{"formula": "(OH + H)/Si0.5Ge0.5(100) (Si–OH and Ge–H on each dimer, alternate sides of the row)", "case": "Zr atom (in C11H24N3Zr; bonded to 3 N and 5 C, and to O of the surface) of reacted ZrCp(NMe2)3 (turned into C11H24N3Zr (with H from the slab, on O)), coverage 0.82 × 10¹⁴ cm⁻²", "xc": "r²SCAN ΔSCF on r²SCAN+rVV10 geometries", "remark": "its lab check passed, but had no case like this; one random arrangement of the alloy; its calibration, in a metal, may not carry over; other products may be lower; less sure, as electrons probably drifted into a level that the hole pulls down; less sure for a transition metal in a compound", "Zr 3d5/2 core-level binding energy (CLBE, from the surface's pre-adsorption vacuum level, aligned to one measured peak) [eV]": 185.18}
{"formula": "pristine (-111) facet of m-ZrO2", "case": "surface Zr atom (bonded to 7 O, and to O of the adsorbate; 1.5 Å below the adsorbate-free surface's top heavy atom) beside intact adsorbed O3, coverage 0.75 × 10¹⁴ cm⁻²", "xc": "r²SCAN ΔSCF on r²SCAN+rVV10 geometries", "remark": "its lab check passed, but had no case like this; its calibration, in a metal, may not carry over; less sure for a transition metal in a compound", "Zr 3d5/2 core-level binding energy (CLBE, from the surface's pre-adsorption vacuum level, aligned to one measured peak) [eV]": 186.75}
{"formula": "hydroxylated monoclinic HfO2(-111), with 2.3 terminal OH and 2.3 bridging OH per nm²", "case": "Zr atom (in H2O2Zr; bonded to 2 O, and to 2 O of the surface) of the adsorbed product of the step O-H* + O-Zr(OH)3* → (O)2Zr(OH)2* + H2O (earlier: ZrCl4 binds at O-H and loses Cl as HCl, then H2O replaces the grafted group's Cl with OH, releasing HCl (three times)), coverage 0.76 per nm²", "xc": "PBEsol ΔSCF on r²SCAN+rVV10 geometries", "remark": "its lab check passed, but had no case like this; its calibration, in a metal, may not carry over; the product may have lower forms; less sure for a transition metal in a compound", "Zr 3d5/2 core-level binding energy (CLBE, from the surface's pre-adsorption vacuum level, aligned to one measured peak) [eV]": 186.61}
{"formula": "surface-hydroxylated (0001) α-Al2O3 (areal density of bridging OH = 15.3 nm⁻²)", "case": "Zr atom (in a molecule with no bond to the surface; bonded to 3 N and 5 C) of intact adsorbed ZrCp(NMe2)3, coverage 0.73 × 10¹⁴ cm⁻²", "xc": "PBEsol ΔSCF on r²SCAN+rVV10 geometries", "remark": "its lab check passed, but had no case like this; its calibration, in a metal, may not carry over; less sure for a transition metal in a compound", "Zr 3d5/2 core-level binding energy (CLBE, from the surface's pre-adsorption vacuum level, aligned to one measured peak) [eV]": 184.32}
{"formula": "hydroxyl-terminated MgO(111) with 13.1 bridging OH groups per square nanometer", "case": "Zr atom (bonded to 4 Cl, and to 3 O of the surface) of intact adsorbed ZrCl4, coverage 1.09 × 10¹⁴ cm⁻²", "xc": "HSE06 ΔSCF on r²SCAN+rVV10 geometries", "remark": "its lab check passed, but had no case like this; its calibration, in a metal, may not carry over; less sure for a transition metal in a compound", "Zr 3d5/2 core-level binding energy (CLBE, from the surface's pre-adsorption vacuum level, aligned to one measured peak) [eV]": 184.98}
{"formula": "amorphous InGaZnO4 bearing 6.9 OH groups per square nanometer", "case": "Zr atom (in Cl2Zr; bonded to 2 Cl, and to 3 O of the surface) of the adsorbed product of the step O-H* + O-ZrCl3* → (O)2ZrCl2* + HCl (earlier: ZrCl4 binds at O-H and loses Cl as HCl), coverage 0.86 × 10¹⁴ cm⁻²", "xc": "HSE06 ΔSCF on r²SCAN+rVV10 geometries", "remark": "its lab check passed, but had no case like this; one small patch, and a learned potential made the glass; the surface is metastable, as it has a lower form; its calibration, in a metal, may not carry over; the product may have lower forms; less sure for a transition metal in a compound", "Zr 3d5/2 core-level binding energy (CLBE, from the surface's pre-adsorption vacuum level, aligned to one measured peak) [eV]": 185.91}
{"formula": "amorphous SiO2 with 4.1 OH per nm²", "case": "Zr atom (in C5H5Zr; bonded to 5 C, and to 3 O of the surface) of the adsorbed product of the step O-H* + (O)2Zr(C5H5)(NMe2)* → (O)3Zr(C5H5)* + HNMe2 (earlier: ZrCp(NMe2)3 binds at O-H and loses NMe2 as HNMe2, then the grafted group loses NMe2 as HNMe2 to another O-H), coverage 0.69 per nm²", "xc": "PBEsol ΔSCF on r²SCAN+rVV10 geometries", "remark": "its lab check passed, but had no case like this; one small patch, and a learned potential made the glass; the surface is metastable, as it has a lower form; its calibration, in a metal, may not carry over; the product may have lower forms; less sure for a transition metal in a compound", "Zr 3d5/2 core-level binding energy (CLBE, from the surface's pre-adsorption vacuum level, aligned to one measured peak) [eV]": 187.59}
{"formula": "clean (100) surface of TiN", "case": "Zr atom (in C9H24N3Zr; bonded to 3 N, and to N of the surface) of the adsorbed product of the step Zr(NEtMe)4 → Zr(NEtMe)3* + NEtMe*, coverage 0.86 × 10¹⁴ cm⁻²", "xc": "r²SCAN ΔSCF on r²SCAN+rVV10 geometries", "remark": "its lab check passed, but had no case like this; its calibration, in a metal, may not carry over; the product may have lower forms; less sure for a transition metal in a compound", "BE(Zr 3d5/2) relative to the Fermi edge with single-line experimental calibration [eV]": 180.15}